Compound	Space group	Case	Functional	Result
ordered Si1.5Ge1.5N4	R3	+3% uniaxial strain along [0001]	PBE+D3(BJ)	me* 0.32 mₑ
Mg2O6SiTi	R3	at 3 GPa	rigid-ion Morse (force field)	V/N 10 A^3/atom